First-principles data

Formula, Case, Method, Remark, Result
Ga_i in amorphous Ta₅₀Si₂₀N₃₀, "relaxed from the largest voids, mean over sites", RPBE on r²SCAN geometries, the same calculation in r2SCAN missed its lab check; a learned potential made the glass; single hops understate the barrier to diffusion, smallest single-jump activation barrier 1.21 eV; saddle-point energy of the lowest-barrier hop relative to bulk Ga 2.14 eV
Pt_i in amorphous Ta₅₀C₂₅N₂₅, "relaxed from the largest voids, mean over sites", RPBE on r²SCAN geometries, the same calculation in r2SCAN missed its lab check; a learned potential made the glass; other atoms move most in some hops; the glass settled further at some sites; single hops understate the barrier to diffusion, smallest single-jump activation barrier 1.57 eV
Hf_i in amorphous TiN, "relaxed from the largest voids, mean over sites", RPBE on r²SCAN geometries, the same calculation in r2SCAN missed its lab check; a learned potential made the glass; single hops understate the barrier to diffusion, smallest single-jump activation barrier 1.50 eV
Pd_i in amorphous NbN, "relaxed from the largest voids, mean over sites", r²SCAN, this method missed its lab check; a learned potential made the glass; the glass settled further at some sites; single hops understate the barrier to diffusion, smallest single-jump activation barrier 2.23 eV; saddle-point energy of the lowest-barrier hop relative to bulk Pd 2.76 eV
Re_i in amorphous TaC, "relaxed from the largest voids, mean over sites", RPBE on r²SCAN geometries, the same calculation in r2SCAN missed its lab check; a learned potential made the glass; the glass settled further at some sites; other atoms move most in some hops; single hops understate the barrier to diffusion, smallest single-jump activation barrier 1.41 eV
La_i in amorphous Ta₅₀N₃₂O₁₈, "relaxed from the largest voids, mean over sites", r²SCAN, this method missed its lab check; a learned potential made the glass; some hops end in hardly any well; the glass settled further at some sites; other atoms move most in some hops; single hops understate the barrier to diffusion, smallest single-jump activation barrier 2.96 eV; saddle-point energy of the lowest-barrier hop relative to bulk La 0.61 eV
an extra Au atom in amorphous W64B20N16, "relaxed from the largest voids, mean over sites", PBEsol on r²SCAN geometries, the same calculation in r2SCAN missed its lab check; a learned potential made the glass; other atoms move most in some hops; the glass settled further at some sites; single hops understate the barrier to diffusion, smallest single-jump activation barrier 2.14 eV; saddle-point energy of the lowest-barrier hop relative to bulk Au 3.23 eV
Li_i in amorphous W₃₆Si₁₄N₅₀, "relaxed from the largest voids, mean over sites", RPBE on r²SCAN geometries, the same calculation in r2SCAN missed its lab check; a learned potential made the glass; single hops understate the barrier to diffusion, smallest single-jump activation barrier 1.21 eV
Pt_i in amorphous Ru₇₂B₂₈, "relaxed from the largest voids, mean over sites", PBEsol on r²SCAN geometries, the same calculation in r2SCAN missed its lab check; a learned potential made the glass; other atoms move most in some hops; single hops understate the barrier to diffusion, smallest single-jump activation barrier 1.93 eV
Be_i in amorphous Ti₃₇Al₂₇C₃₆, "relaxed from the largest voids, mean over sites", RPBE on r²SCAN geometries, the same calculation in r2SCAN missed its lab check; a learned potential made the glass; the glass settled further at some sites; some hops end in hardly any well; single hops understate the barrier to diffusion, smallest single-jump activation barrier 0.89 eV; saddle-point energy of the lowest-barrier hop relative to bulk Be 0.95 eV
Mg_i in amorphous TaB₂, "relaxed from the largest voids, mean over sites", PBEsol on r²SCAN geometries, the same calculation in r2SCAN missed its lab check; a learned potential made the glass; other atoms move most in some hops; some hops don't start from their lowest state; single hops understate the barrier to diffusion, smallest single-jump activation barrier 1.88 eV; saddle-point energy of the lowest-barrier hop relative to bulk Mg 3.03 eV
Sn_i in amorphous Ni₅₅W₄₅, "relaxed from the largest voids, mean over sites", r²SCAN, this method missed its lab check; a learned potential made the glass; other atoms move most in some hops; single hops understate the barrier to diffusion, smallest single-jump activation barrier 2.18 eV
Li_i in amorphous W₃₉Si₂₃N₃₈, "relaxed from the largest voids, mean over sites", PBEsol on r²SCAN geometries, the same calculation in r2SCAN missed its lab check; a learned potential made the glass; the glass settled further at some sites; single hops understate the barrier to diffusion, smallest single-jump activation barrier 0.75 eV; saddle-point energy of the lowest-barrier hop relative to bulk Li -0.62 eV
an extra Bi atom in amorphous NbN, "relaxed from the largest voids, mean over sites", r²SCAN, this method missed its lab check; a learned potential made the glass; a lower path may be missing; the glass settled further at some sites; other atoms move most in some hops; single hops understate the barrier to diffusion, smallest single-jump activation barrier 3.00 eV; saddle-point energy of the lowest-barrier hop relative to bulk Bi 5.54 eV
Ag_i in amorphous Ru₇₂B₂₈, "relaxed from the largest voids, mean over sites", RPBE on r²SCAN geometries, the same calculation in r2SCAN missed its lab check; a learned potential made the glass; single hops understate the barrier to diffusion, smallest single-jump activation barrier 2.00 eV
La_i in amorphous Ru₃₇Ta₃₇N₂₆, "relaxed from the largest voids, mean over sites", PBEsol on r²SCAN geometries, the same calculation in r2SCAN missed its lab check; a learned potential made the glass; other atoms move most in some hops; single hops understate the barrier to diffusion, smallest single-jump activation barrier 2.78 eV; saddle-point energy of the lowest-barrier hop relative to bulk La 2.87 eV
Ge_i in amorphous Ti₃₅Al₁₅N₅₀, "relaxed from the largest voids, mean over sites", PBEsol on r²SCAN geometries, the same calculation in r2SCAN missed its lab check; a learned potential made the glass; single hops understate the barrier to diffusion, smallest single-jump activation barrier 1.57 eV; saddle-point energy of the lowest-barrier hop relative to bulk Ge 2.77 eV
Zn_i in amorphous Ru₇₂B₂₈, "relaxed from the largest voids, mean over sites", RPBE on r²SCAN geometries, the same calculation in r2SCAN missed its lab check; a learned potential made the glass; some hops end in hardly any well; single hops understate the barrier to diffusion, smallest single-jump activation barrier 1.36 eV
Pt_i in amorphous Ti₄₂Si₈N₅₀, "relaxed from the largest voids, mean over sites", r²SCAN, this method missed its lab check; a learned potential made the glass; the glass settled further at some sites; single hops understate the barrier to diffusion, smallest single-jump activation barrier 1.97 eV; saddle-point energy of the lowest-barrier hop relative to bulk Pt 1.31 eV
Re_i in amorphous Pd₈₀Si₂₀, "relaxed from the largest voids, mean over sites", r²SCAN, this method missed its lab check; a learned potential made the glass; single hops understate the barrier to diffusion, smallest single-jump activation barrier 0.97 eV
Hf_i in amorphous ZrB₂, "relaxed from the largest voids, mean over sites", RPBE on r²SCAN geometries, the same calculation in r2SCAN missed its lab check; a learned potential made the glass; other atoms move most in some hops; the glass settled further at some sites; single hops understate the barrier to diffusion, smallest single-jump activation barrier 3.86 eV; saddle-point energy of the lowest-barrier hop relative to bulk Hf 3.96 eV